Compound, Symmetry, System, Theory, Remark, Result
wurtzite AlN, -, "(B_Al–C_N) defect complex, Cs-symmetric defect, net charge +2", PBEsol at r2SCAN's lattice, -, average B–N bond length over 2 bonds to the defect B 1.504 Å; C-B bond distance at the defect site 1.545 Å
wurtzite ZnO, -, "Au_Zn, total spin moment of 1 μB in the +2 charge state and 0 μB in the +1 charge state", DD-r2SCAN + one-dimensional multiphonon theory with HSE06 coupling, "such values missed their lab check badly, and real capture can be far faster", "direct NMP hole capture cross section, 300 K, charge state +1 1.4e-17 cm²"
bare monoclinic ZrO2(001), -, "ordered monolayer of the carboxylic acid C13H26O2 (R-COOH → RCOO* + H*, R = dodecyl, H* on a surface anion), 3.73 molecules per nm², 1 per cell", rev-vdW-DF2, this kind of calculation missed its lab check; such tilts were far too large; includes a rearrangement of the surface, tail-group tilt (from surface normal) 50 deg
"fluorinated monoclinic HfO2(-111), with 18.3 F per nm²", -, "one impact of a neutral 35 eV Ar atom, incident along the normal, aimed at a point 0.1 Å from the highest atom, which is F, on a line that passes 0.08 Å from F 1.8 Å above the top and 0.69 Å from Hf at the top, slab at 0 K, depths below the host's highest atom, negative above it", r2SCAN molecular dynamics, "the total energy wasn't well conserved; one trajectory, not a mean", lattice kinetic energy of the slab at time 82.7 fs 16.53 eV; lattice kinetic energy of the slab at time 124 fs 8.99 eV; lattice kinetic energy of the slab at time 166 fs 8.05 eV; lattice kinetic energy of the slab at time 208 fs 8.05 eV; lattice kinetic energy of the slab at time 502 fs 4.62 eV
amorphous Ga-Zn oxide (Ga:Zn = 1:5), -, "O atom (bonded to 4 Zn at 1.96 to 2.12 Å), defect-free, quenched sample 4", r2SCAN with semicore states, such values missed their lab check; a learned potential made the glass, ¹⁷O quadrupole coupling C_Q (eQV_zz/h) 3.49 MHz
amorphous In-Zn-O with In:Zn = 1:3, -, "O atom (bonded to 4 Zn; 3.11 Å from the defect) at interstitial H (charge -1; as a hydroxyl; nearest metals Zn at 2.5 Å, Zn at 2.6 Å, Zn at 2.7 Å, Zn at 2.7 Å and In at 2.9 Å)", r2SCAN, "such values missed their lab check; a learned potential made the glass; it may ionize in a larger cell; metals trap two of the electrons, and in HSE06 such forms are almost never as stable as charge +1; includes a lasting rearrangement of the glass; the sign means little, as η is near 1", ¹⁷O quadrupole coupling C_Q (eQV_zz/h) 2.46 MHz; EFG asymmetry parameter η 0.91
InGaZnO4, -, "recoiling O atom, layered structure with Ga/Zn ordering, lattice parameters b < a < c, bonded to 1 Ga and 3 In, 182-atom cell, 0 K, knock-on direction roughly 3° off [001], 56° away from the nearest bond direction, path passing 1.7 Å from the O atom 4.5 Å ahead", r2SCAN molecular dynamics, "this method missed its lab check in oxides; may be off, as a trajectory didn't conserve energy well; from the kinematics of one head-on collision with a free atom", E_min of H ions to transfer Ed (any surviving defect) 67.3 eV; E_min of He ions to transfer Ed (any surviving defect) 23.4 eV; E_min of B ions to transfer Ed (any surviving defect) 15.6 eV; E_min of F ions to transfer Ed (any surviving defect) 15.1 eV; E_min of Ar ions to transfer Ed (any surviving defect) 18.4 eV; E_min of As ions to transfer Ed (any surviving defect) 25.9 eV
"surface Si3H8 splitting into SiH3SiH2 and SiH3, all adsorbed, on Co/Si-terminated CoSi(100) precovered with 3.4 CH2CHCH2 per nm²", -, periodic surface cell of 1.17 square nanometres, rev-vdW-DF2, "this method missed its lab check on clean surfaces' barriers; the layer rearranges into a higher form than its reference, and a lower one may exist; the barrier may be far too high, as the path may not begin at the reactant's lowest pose; a lower path, on which other bonds change too, may exist", reverse activation barrier from the separately adsorbed products 2.98 eV
amorphous In-Zn oxide (In:Zn = 1:2), -, "84 O atoms, defect-free, quenched sample 4", LAK on r2SCAN geometries, such values missed their lab check; a learned potential made the glass, mean abs(C_Q) of O-17 over all sites 2.50 MHz; mean absolute ¹⁷O quadrupolar coupling constant C_Q over the 12 sites coordinated by 3 metal atoms 3.64 MHz; mean absolute ¹⁷O quadrupolar coupling constant C_Q over the 68 sites coordinated by 4 metal atoms 2.29 MHz; mean absolute ¹⁷O quadrupolar coupling constant C_Q over the 4 sites coordinated by 5 metal atoms 2.55 MHz
interstitially incorporated Fe in amorphous Al2O3, -, "charge +2, Fermi level at the gap centre, ⟨lowest-energy site⟩ averaged over the simulation cells", r2SCAN, not checked against measurements; a learned potential made the glass; the glass settled further in some cells, insertion energy relative to bulk Fe 1.13 eV; formation energy with μ_Fe set to the energy of an isolated Fe atom -3.49 eV
adsorbate-free Pd(111), -, "surface Pd atom (bonded to 9 Pd, and to C of the adsorbate; 0.2 Å above the adsorbate-free surface's top heavy atom; one of 2 alike) beside reacted GaMe3 (split into CH3Ga (on Pd) and 2 × CH3 (on Pd)), adsorbate coverage of 0.95 per nm²", RPBE ΔSCF on r2SCAN+rVV10 geometries, "its lab check passed, but had no case like this; other products may be lower", "EB(Pd 3d5/2) (EF = 0, calibrated to one experimental line) 335.79 eV; palladium 3d5/2 core-electron binding energy shift (ΔCEBE) from the same level in the substrate 0.71 eV"
decomposition of surface-bound CH3CH2I to surface-bound C2H5 and I on Mo(110) with 8.9 coadsorbed Cl atoms per nm², -, periodic surface cell of 1.12 square nanometres, r2SCAN+rVV10//rev-vdW-DF2, "not checked against measurements; the layer rearranges into a higher form than its reference, and a lower one may exist", reaction energy with each species adsorbed separately 0.17 eV
SrF2 surface with (111) orientation, -, "top Sr atom (originally bonded to 7 F) carrying 1 CO, in-plane supercell area: 1.29 nm2", r2SCAN+rVV10, -, "Sr Bader charge 1.72 e; Q_Bader(ligands, total) 0.01 e; outward shift of the Sr atom 0.02 Å; shortest Sr–surface bond length 2.50 Å; remaining back-bond count of the Sr atom to the surface 7"
diamond cubic Si, -, "(Au_Si–Sb_Si) defect complex, charge +1, spin 1/2, about Cs symmetry, nucleus: Si with 3 Si at 2.32 to 2.35 Å and 1 Au at 2.42 Å, with the most spin", DD-PBE0 on HSE06 geometries, the ground state is unsure, ∫(ρ↑ − ρ↓) dV over the atom's Voronoi cell 0.231 electrons
Zn at the coincidence interface between Mo(110) and bilayer graphene, -, "area per solute 1.12 nm², commensurate at 16:22 surface cells, twist angle of 6.2°, in-plane strains of -0.1% and -2.6% in the graphene", r2SCAN+rVV10, "not checked against measurements; an idealized interface, with no sites tried inside the graphene", free-surface segregation energy from a substitutional site in bulk Mo (negative if bound) (solute on the graphene fracture surface) 1.00 eV
gaseous MnCp(CO)2(PF3), -, name: dicarbonyl(cyclopentadienyl)(trifluorophosphine)manganese, B2GP-PLYP-D3(BJ)//ωB97X-D3(BJ), not checked against measurements; the double hybrid and the other functionals disagree; spin-contaminated, adiabatic electron affinity (EA_a) -0.96 eV; VDE of the anion -0.21 eV
oxidation of the Ge–Si bond in the SiGe cluster model Ge(SiH3)(OH)2-SiH3 by H2O2 in aqueous solution, -, "+1 explicit H2O, [etchant] = 1 M, multi-step oxidation mechanism", LC-ωPBE-D3(BJ)/SMD//B3LYP-D4, "this method missed its lab check; no saddle was found, so a constrained structure stands in for it; in ωB97M-V/SMD it lies below a neighboring minimum, so is no barrier from that side", Gibbs energy of the Ge–Si cleavage transition state (TS2) at 25 °C measured from the reactants at infinite separation 99.9 kJ mol⁻¹
amorphous indium gallium zinc oxide with an atomic ratio of In:Ga:Zn = 2:1:2, -, "O atom (bonded to 1 In, 1 Ga and 1 Zn; to 2 In, 1 Ga and 1 Zn without the defect; 2.79 Å from the defect) at an O vacancy holding one H (charge +1; as H on metal; the missing O was bonded to 2 In and 1 Zn; nearest metals In at 2.1 Å, Zn at 2.5 Å, Zn at 2.6 Å, In at 2.7 Å and Zn at 3.2 Å)", HSE06 on r2SCAN geometries, such values missed their lab check; a learned potential made the glass, ¹⁷O quadrupole coupling C_Q (eQV_zz/h) 5.00 MHz
the reaction Cu(hfac)2* → Cu(CF3C(O)CC(CF3)O)(hfac)* + H* on Al-terminated θ-CuAl2(001) precovered with 1.6 CH3CH(CH2)CH3 per nm², -, "1.83 nm² cell, hfac: hexafluoroacetylacetonate", RPBE//rev-vdW-DF2, the surface itself rearranges; an adsorbed state may be short-lived; it may split as it lands; the layer has a lower arrangement that the search missed; the layer rearranges into a lower form than its reference, forward activation barrier from the adsorbed reactant 2.32 eV
reaction Ru(Me-amd)2(CO)2* → Ru(Me-amd)2(CO)* + CO* on Ru(10-15) precovered with 5.9 Si per nm², -, "1.69 nm² cell, Me-amd: N,N'-dimethylacetamidinate", harmonic transition-state theory on optB88-vdW//rev-vdW-DF2, "the same calculation in rev-vdW-DF2 missed its lab check on clean surfaces' barriers; an adsorbed state may be short-lived; no saddle, as the path falls straight to the products; may be too fast, as any rise to the separated fragments isn't counted", decadic logarithm of the forward rate coefficient in s⁻¹ at 200 °C 12.3; decadic logarithm of the forward rate coefficient in s⁻¹ at 300 °C 12.4; decadic logarithm of the forward rate coefficient in s⁻¹ at 400 °C 12.5
amorphous In-Zn-O with In:Zn = 2:1, -, "O atom (bonded to 2 In and 2 Zn at 1.92 to 2.23 Å), pristine structure from quench run 7", LAK on r2SCAN geometries, such values missed their lab check; a learned potential made the glass, ¹⁷O quadrupole coupling C_Q (eQV_zz/h) 1.91 MHz
diamond-cubic Ge, -, "(As_Ge–Va_Ge) defect complex, at the measured lattice, charge 0, spin 1/2, about Cs symmetry, nucleus: As with 3 Ge at 2.48 Å, part of the defect, 3.62 Å from the atom with the most spin", r2SCAN on HSE06 geometries, "probably depends on the cell's size; sensitive to the k-mesh; rough, as it's sensitive to the k-mesh; the isotropic part lacks core polarization; in a test radical the isotropic part was over 25% off the all-electron value", "⁷⁵As isotropic hfcc 13.0 MHz; b(⁷⁵As) (anisotropic hf term, A∥ = a + 2b) -0.91 MHz"
sinoite (Si2N2O), -, "(C_N–N_O) defect complex, charge +2, C1 symmetry, local vibrational mode: the highest of 2, mainly a stretch of N-C", r2SCAN, "its lab check passed, but had no case like this", mode frequency (harmonic) 1424 cm⁻¹; harmonic frequency ω with nitrogen-15 substituted for the defect's nitrogen-14 atom 1405 cm⁻¹; harmonic vibrational wavenumber after ¹²C → ¹³C isotopic substitution of the defect's C 1394 cm⁻¹; harmonic frequency with one ²⁸Si atom 1.77 Å from the defect's N replaced by ³⁰Si 1423 cm⁻¹
4H-SiC, P63mc, "Si on C's site next to a vacancy of C, in its lowest form at each charge", HSE06, not checked against measurements, lowest eigenvalue of the elastic dipole tensor in charge state 0 (positive for lattice expansion) 7.6 eV; intermediate eigenvalue of the elastic dipole tensor in charge state 0 (positive for lattice expansion) 9.2 eV; largest eigenvalue of the defect force-dipole tensor at charge 0 (positive when the defect expands the lattice) 36.9 eV